| formula | symmetry | system | functional | remark | result |
|---|---|---|---|---|---|
| NbMoCSi | P3m1 | B substituting for C, 25% B | r2SCAN | doubtful: the average over energy may be far from the value at the Fermi level itself, and can even change the other way | DOS within ~0.4 eV of E$_F$ 0.588 states/eV per atom |
| Nb$_2$W$_2$S$_5$Se$_3$ | P3m1, trigonal | - | GFN1-xTB (tight binding) | - | DOS within ~0.4 eV of E$_F$ 0.548 states/eV per atom |
| B2NP | R3m | - | PBE | - | enthalpy of formation -0.26 eV atom⁻¹ |
| PdSeS | Pca2$_1$, orthorhombic | V$_\text{S}^{×}$, 24-atom simulation cell | r2SCAN+rVV10 | - | average outward displacement of the defect's nearest neighbors -0.153 Å; displacement d$_{max}$ of the most displaced host atom 0.480 Å |